Formula	Symmetry	Case	Method	Remark	Result	measured
LaTi2GaC	P4/mmm	-	r2SCAN	-	volume 19.1 Å³/atom	-
Ba2Ca2Zn2BiAs3	Cm	-	r2SCAN	-	calculated band gap 0.50 eV	-
HfRuRhIn	F-43m	-	PBEsol	without LO-TO splitting	highest zone-center phonon frequency 198 cm-1	-
half-Heusler ZrPtPb	-	-	r2SCAN	-	formation energy -0.90 eV/atom	-
ScCuPb	F-43m	-	HSE06	doubtful: it includes the strain energy of another functional's geometry	formation energy -0.43 eV/atom	-
Hf2ZrNb6Mo3	Cmmm	-	HSE06	-	calculated band gap 0.00 eV	-
LiPbNO	R3m	on the lattice of LiGeNO	HSE06	-	calculated band gap 1.13 eV	-
Ga3Al2P3Sb2	Imm2	-	r2SCAN	-	volume 23.5 Å³/atom	-
Ca4Au4AsP3	Imm2	-	PBEsol	-	volume 20.6 Å³/atom	-
Ga4NP2As	Cm	+2.4% biaxial strain in the (001) plane, other dimensions held	r2SCAN	without LO-TO splitting	highest zone-center phonon frequency 537 cm-1	-
Cs2CaSe2	Ibam	-	PET-OMAD-S (machine-learned potential)	-	volume 40.5 Å³/atom	-
Zr2InN MAX phase	-	-0.75% uniaxial strain along [0001]	r2SCAN+SOC	-	volume 17.4 Å³/atom	-
CdSn2I6	C2/m	-	r2SCAN+rVV10	-	volume 39.3 Å³/atom	-
Hf2CSn	R-3m	-	PBEsol	-	formation energy -0.79 eV/atom	-
PtCoO2 delafossite	-	+3% biaxial strain in the (10-10) plane	r2SCAN	without LO-TO splitting	highest zone-center phonon frequency 660 cm-1	unstrained PtCoO2 (delafossite, R-3m): highest zone-centre phonon = 728 cm⁻¹ (A1g, highest of Raman-active modes only, Raman scattering)
Pb2CdS3	Immm	-	HISS	-	calculated band gap 1.43 eV	-